WC gives a neutral silver vacancy defect (Vac_Ag) (8-fold site) in Ag4Sr [I4/mmm, No. 139] (25-atom supercell) a density of electronic states g(E) within roughly 0.4 eV on either side of the Fermi level of 0.348 states/eV per atom. HSE03 predicts that neutral platinum on the magnesium site (Pt_Mg) in PdPtTiMg [F-43m, No. 216] (32-atom supercell) has a density of electronic states g(E) within roughly 0.4 eV on either side of the Fermi level of 0.590 states/eV per atom. GGA-PBEsol predicts that the (010) surface of NiBi3 [Pnma] (6.1 Å film) has a WF of 3.98 eV. HSE gives Ag4AlInGa2S8 [C2/m] (remark: doubtful: it includes the strain energy of another functional's geometry) an excess enthalpy over a mechanical mixture of P-3m1 Ag2InGaS4 and P-3m1 Ag2AlGaS4 of 5.150 meV atom⁻¹. r2SCAN+SOC gives PtBaGe3(100) [I4mm, No. 107] (d_slab = 4.6 Å) a WF of 3.66 eV. GGA-PBEsol predicts that a neutral O vacancy (site 1 of 3) in Ag6Mo2O7F3Cl [P3m1] (38-atom cell) has a maximum displacement of a host atom from its unrelaxed position of 0.605 Å. GGA-PBEsol predicts that the (101) surface of YSc2Pd3 [P4/mmm] (9.4 Å film) has a surface formation energy of 1.60 J/m². r²SCAN gives the (110) surface of ZnAl [P4/mmm] (9.9 Å film) a surface formation energy of 1.04 J/m². optB88-vdW gives a neutral Sn-on-Hf antisite (site 1 of 4) in Hf4SnSe9Te [Cm] (30-atom cell, from the pure elements) (remark: doubtful: it includes the strain energy of another functional's geometry) an E_form of 3.44 eV. GGA-PBEsol predicts that a (001)-oriented surface of zinc tungstate (ZnWO4) [P2_1/c, No. 14] (d_slab = 7.7 Å) has a calculated electronic band gap of 2.11 eV. HSE predicts that a neutral Na-on-Br antisite in Na4BrI3 [Pm-3m] (32-atom cell) has a calculated largest energy gap near the Fermi level of 3.402 eV and a calculated occupied-unoccupied gap of 1.720 eV. PET-OMat-S (machine-learned potential) predicts that Na2KCsTe2(10-10) [P-3m1, No. 164] (d_slab = 13.9 Å) has a surface formation energy of 0.43 J/m². DD-RSH-CAM predicts that elpasolite CuNaK2F6 (remark: not the ground state) has a net magnetic moment μ of 0.20 Bohr magnetons per atom. GGA-PBEsol predicts that Rb4TiVF10 [C2/m] has a largest local magnetic moment (spin contribution) of 1.712 Bohr magnetons and an excess enthalpy over a mechanical mixture of Immm Rb2TiF5 and Immm Rb2VF5 of -10.83 meV atom⁻¹. r²SCAN gives the (11-20) surface of MgIr2Zn6 [R-3m] (7.3 Å film) (remark: doubtful) a density of electronic states g(E) within roughly 0.2 eV on either side of the Fermi level of 0.324 states/eV per atom. GGA-PBEsol predicts that a magnesium dopant on an indium site (Mg_In) (site 3 of 5) in Ga2In5As2Sb5 [Cm, No. 8] (sublattice concentration 1/15) has a density of electronic states g(E) within roughly 0.4 eV on either side of the Fermi level of 0.136 states/eV per atom.